formula, case, method, remark, result
amorphous 1:1:2 indium-gallium-zinc oxide, "Zn atom (bonded to 4 O at 1.92 to 2.01 Å), defect-free, melt-quenched sample 2", r2SCAN with semicore states, such values missed their lab check; a learned potential made the glass, ⁶⁷Zn quadrupolar coupling constant C_Q 21.6 MHz
a-InGaZnO4 obtained at a quenching rate of 270 K ps⁻¹, "Zn atom (bonded to 4 O; 3.68 Å from the defect) at an O vacancy (charge 0; the missing O was bonded to 1 In, 1 Ga and 1 Zn; nearest metals Ga at 1.6 Å, In at 2.4 Å, Zn at 2.5 Å, Zn at 2.8 Å and In at 3.0 Å)", LAK on r2SCAN geometries, such values missed their lab check; a learned potential made the glass; it may ionize in a larger cell, ⁶⁷Zn quadrupolar coupling constant C_Q 19.3 MHz
amorphous 5:1:3 indium-gallium-zinc oxide, "Zn atom (bonded to 4 O; 3.03 Å from the defect) at interstitial H (charge +1; as a hydroxyl; nearest metals Zn at 2.6 Å, In at 2.8 Å, Zn at 2.8 Å, In at 2.9 Å and Ga at 3.0 Å)", LAK on r2SCAN geometries, such values missed their lab check; a learned potential made the glass; includes a lasting rearrangement of the glass, ⁶⁷Zn quadrupolar coupling constant C_Q 24.0 MHz
amorphous In-Ga-Zn oxide (In:Ga:Zn = 5:1:6), "Zn atom (bonded to 4 O; 3.66 Å from the defect) at interstitial H (charge +1; as a hydroxyl; nearest metals Zn at 2.5 Å, Zn at 2.6 Å, In at 2.6 Å, In at 2.6 Å and In at 2.8 Å)", HSE06 on r2SCAN geometries, "such values missed their lab check; a learned potential made the glass; the sign means little, as η is near 1", ⁶⁷Zn quadrupolar coupling constant C_Q -23.0 MHz
amorphous 2:1:3 indium-gallium-zinc oxide, "Zn atom (neighbours O at 1.93, 1.99, 2.14 and 2.36 Å; H at 1.77 Å; nearest metal Zn at 2.88 Å; 1.77 Å from the defect) at an O vacancy holding one H (charge +1; as H on metal; the missing O was bonded to 2 In and 1 Zn; nearest metals Zn at 1.8 Å, In at 2.0 Å, In at 2.3 Å, In at 3.3 Å and Zn at 3.5 Å)", DFT (r2SCAN), such values missed their lab check; a learned potential made the glass, ⁶⁷Zn quadrupolar coupling constant C_Q -19.4 MHz; asymmetry parameter of the nuclear quadrupole interaction 0.59
amorphous 1:1:4 indium-gallium-zinc oxide, "Zn atom (bonded to 4 O; 3.36 Å from the defect) at an O vacancy (charge 0; the missing O was bonded to 1 Ga and 3 Zn; nearest metals Zn at 1.5 Å, Ga at 1.6 Å, Zn at 2.2 Å, Zn at 2.6 Å and Zn at 2.8 Å)", DFT (r2SCAN), such values missed their lab check; a learned potential made the glass; includes a lasting rearrangement of the glass, ⁶⁷Zn quadrupolar coupling constant C_Q -18.2 MHz; asymmetry parameter of the nuclear quadrupole interaction 0.30
non-crystalline In-Zn oxide of metal composition In:Zn = 1:5, "Zn atom (bonded to 4 O; 3.99 Å from the defect) (the higher in coupling of 2 such) at interstitial H (charge -1; as H on metal; nearest metals Zn at 1.6 Å, Zn at 1.7 Å, Zn at 2.7 Å, Zn at 2.7 Å and Zn at 2.8 Å)", DFT (r2SCAN), such values missed their lab check; a learned potential made the glass; usually not the lowest form at this charge, ⁶⁷Zn quadrupolar coupling constant C_Q 23.4 MHz; asymmetry parameter of the nuclear quadrupole interaction 0.58
amorphous In-Ga-Zn oxide (In:Ga:Zn = 1:3:2), "Zn atom (bonded to 3 O; to 4 O without the defect; 2.70 Å from the defect) at an O vacancy (charge +2; the missing O was bonded to 2 Ga and 1 Zn; nearest metals Ga at 2.3 Å, Zn at 2.7 Å, Ga at 3.2 Å, Ga at 3.4 Å and Zn at 3.5 Å)", HSE06 on r2SCAN geometries, such values missed their lab check; a learned potential made the glass, ⁶⁷Zn quadrupolar coupling constant C_Q 53.3 MHz
non-crystalline Ga-Zn oxide of metal composition Ga:Zn = 1:2, "Zn atom (bonded to 4 O; 3.04 Å from the defect) at an O vacancy holding one H (charge +1; as H on metal; the missing O was bonded to 1 Ga and 3 Zn; nearest metals Ga at 1.8 Å, Zn at 1.9 Å, Zn at 2.4 Å, Zn at 3.0 Å and Zn at 3.2 Å)", LAK on r2SCAN geometries, such values missed their lab check; a learned potential made the glass, ⁶⁷Zn quadrupolar coupling constant C_Q -27.0 MHz
amorphous In-Ga-Zn oxide (In:Ga:Zn = 1:3:6), "Zn atom (bonded to 4 O; 3.62 Å from the defect) at an O vacancy (charge +2; the missing O was bonded to 1 In and 2 Zn; nearest metals In at 2.3 Å, Zn at 2.6 Å, Zn at 2.9 Å, Zn at 2.9 Å and Zn at 3.1 Å)", DFT (r2SCAN), such values missed their lab check; a learned potential made the glass, ⁶⁷Zn quadrupolar coupling constant C_Q 25.5 MHz; asymmetry parameter of the nuclear quadrupole interaction 0.76
amorphous 2:1:2 indium-gallium-zinc oxide, "Zn atom (bonded to 4 O; 3.06 Å from the defect) at an O vacancy (charge 0; the missing O was bonded to 2 In and 2 Zn; nearest metals In at 2.0 Å, In at 2.2 Å, Zn at 2.6 Å, Zn at 3.1 Å and In at 3.7 Å)", HSE06 on r2SCAN geometries, such values missed their lab check; a learned potential made the glass; it may ionize in a larger cell, ⁶⁷Zn quadrupolar coupling constant C_Q 26.4 MHz
non-crystalline In-Zn oxide of metal composition In:Zn = 1:3, "Zn atom (bonded to 4 O; 2.49 Å from the defect) at interstitial H (charge -1; as a hydroxyl; nearest metals Zn at 2.3 Å, Zn at 2.3 Å, Zn at 2.4 Å, Zn at 2.5 Å and Zn at 2.7 Å)", DFT (r2SCAN), "such values missed their lab check; a learned potential made the glass; it may ionize in a larger cell; metals trap two of the electrons, and in HSE06 such forms are almost never as stable as charge +1; includes a lasting rearrangement of the glass", ⁶⁷Zn quadrupolar coupling constant C_Q 13.2 MHz; asymmetry parameter of the nuclear quadrupole interaction 0.68
non-crystalline Ga-Zn oxide of metal composition Ga:Zn = 1:1, "Zn atom (bonded to 4 O; to 5 O without the defect; 3.95 Å from the defect) at interstitial H (charge -1; as a hydroxyl; nearest metals Ga at 2.4 Å, Zn at 2.4 Å, Zn at 2.7 Å, Zn at 3.1 Å and Zn at 3.2 Å)", HSE06 on r2SCAN geometries, "such values missed their lab check; a learned potential made the glass; metals trap two of the electrons, and in HSE06 such forms are almost never as stable as charge +1; includes a lasting rearrangement of the glass; the sign means little, as η is near 1", ⁶⁷Zn quadrupolar coupling constant C_Q 22.1 MHz
amorphous 2:2:1 indium-gallium-zinc oxide, "Zn atom (bonded to 3 O; to 4 O without the defect; 3.48 Å from the defect) at interstitial H (charge -1; as a hydroxyl; nearest metals In at 2.5 Å, Zn at 2.5 Å, In at 2.9 Å, Zn at 3.0 Å and In at 3.2 Å)", HSE06 on r2SCAN geometries, "such values missed their lab check; a learned potential made the glass; metals trap two of the electrons, and in HSE06 such forms are almost never as stable as charge +1; includes a lasting rearrangement of the glass", ⁶⁷Zn quadrupolar coupling constant C_Q 24.8 MHz
amorphous 3:1:1 indium-gallium-zinc oxide, "Zn atom (bonded to 4 O; to 5 O without the defect; 2.07 Å from the defect) at an O vacancy holding one H (charge +1; as H on metal; the missing O was bonded to 1 In and 3 Zn; nearest metals Zn at 2.0 Å, Zn at 2.1 Å, Zn at 2.4 Å, In at 2.5 Å and In at 3.0 Å)", DFT (r2SCAN), such values missed their lab check; a learned potential made the glass, ⁶⁷Zn quadrupolar coupling constant C_Q -18.0 MHz; asymmetry parameter of the nuclear quadrupole interaction 0.66
non-crystalline In-Zn oxide of metal composition In:Zn = 1:1, "Zn atom (bonded to 4 O; 3.26 Å from the defect) at an O vacancy (charge +2; the missing O was bonded to 1 In and 3 Zn; nearest metals Zn at 1.9 Å, In at 2.1 Å, Zn at 2.2 Å, Zn at 3.1 Å and Zn at 3.2 Å)", HSE06 on r2SCAN geometries, such values missed their lab check; a learned potential made the glass, ⁶⁷Zn quadrupolar coupling constant C_Q -23.0 MHz